Computed values

Sn3PdPt2La2Ca in Amm2, no. 38; PBEsol (remark: without LO-TO splitting); highest-frequency Γ mode without LO–TO splitting: 192 1/cm
HfSc2N2 in R-3m, no. 166, yttrium replacing scandium, 1 in 14; vdW-DF2 (remark: doubtful: it includes the strain energy of another functional's geometry); ΔE_sub: 0.50 eV
Zn4Mg3S2Se5 in R3m, no. 160, antimony replacing sulfur (next to 4 Zn), 1 in 6; GAM; M_tot per cell: 1 μ_B; max. atomic spin moment m_s: 0.227 μ_B
Hf5ZrVN7 in R3m, O substituting for N (site 6 of 7), 14.3% O; PBEsol (remark: not the ground state; doubtful); electronic density of states near the Fermi level (within about 0.4 eV): 0.422 states/eV per atom
ordered In0.5Al0.5Te (11-20) surface in R3m, no. 160, 8.1 Å film; r2SCAN; VBM depth below vacuum: 5.13 eV
Sn4Ni2Ca3 (010) surface in C2/m, no. 12, 6.8 Å film; BEEF-vdW; electronic density of states near the Fermi level (within about 0.2 eV): 0.642 states/eV per atom
magnesium selenate in Pnma, no. 62, phosphorus replacing oxygen (site 3 of 3), 1 in 32; DD-RSH-CAM; M_tot per cell: 1 μ_B; max. atomic spin moment m_s: 0.380 μ_B
Pt2CuAl in P4/mmm, Cd substituting for Al, 1 in 8; r2SCAN+rVV10; ΔE_sub: 1.81 eV
Fe4ScAs2 (100) surface in P4_2/mnm, no. 136, 10.4 Å film; PBEsol+DMFT; largest long-lived d-shell local moment in the paramagnetic state: 2.289 μ_B; largest instantaneous d-electron local moment: 2.598 μ_B
Ir2Hf2Ca (100) surface in I4/mmm, no. 139, 8.8 Å film; optB86b-vdW (remark: doubtful: it includes the strain energy of another functional's geometry); γ_surf: 1.77 J/m^2
ordered Ba0.75Sr0.25 in Cmcm, no. 63, neutral barium monovacancy (next to 4 Ba and 4 Sr), 32-atom cell; r2SCAN; mean radial shift ⟨Δr⟩ of the defect's first neighbours (negative if inward): -0.194 angstrom; maximum host-atom displacement Δr_max: 0.240 angstrom
Sn12Ti3S15P2Se13 in Cm, no. 8, far pair; r2SCAN+D3(BJ)-ATM (remark: doubtful: it includes the strain energy of another functional's geometry); pair binding energy (negative = bound): -0.142 eV